Calculations on orthorhombic Ru2Ir (No. 62) with r2SCAN meta-GGA yield an electrons per atom (filled shells, Ru 4d) of 7.2, a band centre from the Fermi level (filled shells, Ru 4d) of -3.45 eV, an electrons per atom (filled shells, Ir 5d) of 7.8 and a band centre from the Fermi level (filled shells, Ir 5d) of -4.11 eV.
With r²SCAN+rVV10, we obtain for monoclinic Sr8Ag2P (No. 12) an electrons per atom (filled shells, Ag 4d) of 9.9, a band centre from the Fermi level (filled shells, Ag 4d) of -5.08 eV, an electrons per atom (filled shells, P 3p) of 5.0 and a band centre from the Fermi level (filled shells, P 3p) of -2.38 eV.
With r²SCAN+rVV10, we obtain for orthorhombic Rb2LiCaI5 (No. 36) an electrons per atom (filled shells, Rb 4p) of 6.0, a band centre from the valence band top (filled shells, Rb 4p) of -9.64 eV, an electrons per atom (filled shells, I 5p) of 5.7 and a band centre from the valence band top (filled shells, I 5p) of -1.07 eV.
Calculations on orthorhombic Ca3Al2P4 (No. 58) with r2SCAN meta-GGA yield an electrons per atom (filled shells, Al 3p) of 1.9, an electrons per atom (filled shells, P 3p) of 4.5 and a band centre from the valence band top (filled shells, P 3p) of -2.10 eV.